{"compound": "CaGa", "space_group": "Pnma, no. 62", "method": "DFT-r2SCAN", "mean Bader charge on calcium atoms [e]": 1.35, "mean Bader charge on gallium atoms [e]": -1.35}
{"compound": "TaW2Mo", "space_group": "F-43m, no. 216", "method": "DFT-r2SCAN", "mean Bader charge on tantalum atoms [e]": 0.74, "mean Bader charge on tungsten atoms [e]": -0.32, "mean Bader charge on molybdenum atoms [e]": -0.10}
{"compound": "WNi6Ag", "space_group": "P4/mmm, no. 123", "method": "DFT-r2SCAN", "mean Bader charge on tungsten atoms [e]": 0.88, "mean Bader charge on nickel atoms [e]": -0.12, "mean Bader charge on silver atoms [e]": -0.17}
{"compound": "KTl(SeH)2", "space_group": "I4/m, no. 87", "method": "DFT-r2SCAN", "mean Bader charge on potassium atoms [e]": 0.83, "mean Bader charge on thallium atoms [e]": 0.54, "mean Bader charge on hydrogen atoms [e]": -0.11, "mean Bader charge on selenium atoms [e]": -0.58}
{"compound": "CdInSnCl5", "space_group": "C2/c", "method": "r2SCAN+rVV10", "mean Bader charge on cadmium atoms [e]": 1.18, "mean Bader charge on indium atoms [e]": 0.82, "mean Bader charge on tin atoms [e]": 1.36, "mean Bader charge on chlorine atoms [e]": -0.67}
{"compound": "La2Ir4SbAs3", "space_group": "P-4m2, no. 115", "method": "DFT-r2SCAN", "mean Bader charge on lanthanum atoms [e]": 1.61, "mean Bader charge on iridium atoms [e]": -0.85, "mean Bader charge on antimony atoms [e]": 0.53, "mean Bader charge on arsenic atoms [e]": -0.12}
{"compound": "CaY2Al", "space_group": "P4/mmm, no. 123", "method": "DFT-r2SCAN", "mean Bader charge on calcium atoms [e]": 1.05, "mean Bader charge on yttrium atoms [e]": 0.45, "mean Bader charge on aluminum atoms [e]": -1.95}
{"compound": "SrZnCl4", "space_group": "I41/a, no. 88", "method": "r2SCAN+rVV10", "mean Bader charge on strontium atoms [e]": 1.65, "mean Bader charge on zinc atoms [e]": 1.21, "mean Bader charge on chlorine atoms [e]": -0.72}